Calculated properties

Task: estimate the B2GP-PLYP-D3(BJ)//ωB97X-D3(BJ) result for the gas-phase dissociation InMe(NiPr2) → InMe + NiPr2 (remark: not checked against measurements).
Answer: 0 K bond dissociation energy 1.08 eV

Task: estimate the B2GP-PLYP-D3(BJ)//ωB97X-D3(BJ) result for the gas-phase dissociation CH3CO → CH2=C=O + H (parent molecule: acetyl radical) (remark: not checked against measurements).
Answer: 0 K bond dissociation energy 1.75 eV

Q: What does ωB97M-V//ωB97X-D3(BJ) give for the gas-phase dissociation GeH2(iPr) → GeH2 + iPr (remark: not checked against measurements)?
A: The 0 K bond dissociation energy is 1.79 eV.

Task: estimate the B2GP-PLYP-D3(BJ)//ωB97X-D3(BJ) result for the Fe(PF3) + PF3 dissociation channel of the isolated Fe(PF3)2 molecule (remark: not checked against measurements; spin-contaminated; a ground state's spin is unsure).
Answer: 0 K bond dissociation energy 1.00 eV

Q: What does r2SCAN-D4//ωB97X-D3(BJ) give for the gas-phase dissociation ZnCl(OPh) → ZnCl + OPh (remark: not checked against measurements)?
A: The 0 K bond dissociation energy is 2.74 eV.

Task: estimate the PBE0-D3(BJ)//ωB97X-D3(BJ) result for the dissociation of WF3Cl3 into WF2Cl3 and F in the gas phase (remark: not checked against measurements).
Answer: 0 K bond dissociation energy 4.02 eV

Task: estimate the ωB97M-V//ωB97X-D3(BJ) result for the gas-phase dissociation Mo(NtBu)Me → Mo(NtBu) + CH3 (remark: not checked against measurements; a ground state's spin is unsure).
Answer: 0 K bond dissociation energy 2.85 eV

Task: estimate the ωB97M-V//ωB97X-D3(BJ) result for the dissociation of MoHF4 into MoF4 and H in the gas phase (remark: not checked against measurements).
Answer: 0 K bond dissociation energy 1.74 eV

Task: estimate the B2GP-PLYP-D3(BJ)//ωB97X-D3(BJ) result for the gas-phase dissociation SiFBr2I → SiFBrI + Br (remark: not checked against measurements).
Answer: 0 K bond dissociation energy 3.81 eV

Task: estimate the ωB97M-V//ωB97X-D3(BJ) result for the gas-phase dissociation SiMe3(NHtBu) → SiMe2(NHtBu) + CH3 (remark: not checked against measurements).
Answer: 0 K bond dissociation energy 3.97 eV

Q: What does r2SCAN-D4//ωB97X-D3(BJ) give for the gas-phase dissociation MeNHNH2 → CH3NHNH + H (parent molecule: methylhydrazine) (remark: not checked against measurements)?
A: The 0 K bond dissociation energy is 3.18 eV.

Q: What does r2SCAN-D4//ωB97X-D3(BJ) give for the MgCl + NCO dissociation channel of the isolated MgCl(NCO) molecule (remark: not checked against measurements)?
A: The 0 K bond dissociation energy is 4.55 eV.

Task: estimate the CCSD(T)//ωB97X-D3(BJ) result for the Ru(OH)2 + OH dissociation channel of the isolated Ru(OH)3 molecule (remark: not checked against measurements).
Answer: 0 K bond dissociation energy 3.02 eV

Task: estimate the ωB97M-V//ωB97X-D3(BJ) result for Ru(allyl)(g) → Ru(g) + allyl(g) (remark: not checked against measurements; an atom's spin-orbit lowering may be too small).
Answer: 0 K bond dissociation energy 2.78 eV

Task: estimate the ωB97M-V//ωB97X-D3(BJ) result for the gas-phase dissociation SiMe3(acac) → SiMe3 + acac (acac: acetylacetonato) (remark: not checked against measurements).
Answer: 0 K bond dissociation energy 4.29 eV

Q: What does r2SCAN-D4//ωB97X-D3(BJ) give for the gas-phase dissociation InCl3(NMe3) → InCl3 + NMe3 (remark: not checked against measurements)?
A: The 0 K bond dissociation energy is 1.55 eV.

Task: estimate the CCSD(T)//ωB97X-D3(BJ) result for the dissociation of GaH2Cl into GaH2 and Cl in the gas phase (remark: not checked against measurements).
Answer: 0 K bond dissociation energy 4.56 eV

Task: estimate the ωB97M-V//ωB97X-D3(BJ) result for the gas-phase dissociation HfMe(NMe2) → Hf(NMe2) + CH3 (remark: not checked against measurements; the spin-orbit correction may lower a closed shell slightly too much).
Answer: 0 K bond dissociation energy 3.03 eV

Q: What does r2SCAN-D4//ωB97X-D3(BJ) give for the dissociation of CClI into CCl and I in the gas phase (remark: not checked against measurements)?
A: The 0 K bond dissociation energy is 2.02 eV.

Q: What does r2SCAN-D4//ωB97X-D3(BJ) give for the ScI2 + OH dissociation channel of the isolated ScI2(OH) molecule (remark: not checked against measurements)?
A: The 0 K bond dissociation energy is 5.56 eV.

Task: estimate the r2SCAN-D4//ωB97X-D3(BJ) result for the gas-phase dissociation C6H5Br → Ph + Br (parent molecule: bromobenzene) (remark: not checked against measurements).
Answer: 0 K bond dissociation energy 3.38 eV

Q: What does r2SCAN-D4//ωB97X-D3(BJ) give for the dissociation of SiHFBr into SiFBr and H in the gas phase (remark: not checked against measurements)?
A: The 0 K bond dissociation energy is 2.11 eV.

Q: What does B2GP-PLYP-D3(BJ)//ωB97X-D3(BJ) give for the dissociation of TaH2F2 into TaH2F and F in the gas phase (remark: not checked against measurements)?
A: The 0 K bond dissociation energy is 6.69 eV.

Q: What does PBE0-D3(BJ)//ωB97X-D3(BJ) give for the gas-phase dissociation AlH2(nBu) → AlH2 + nBu (remark: not checked against measurements)?
A: The 0 K bond dissociation energy is 3.18 eV.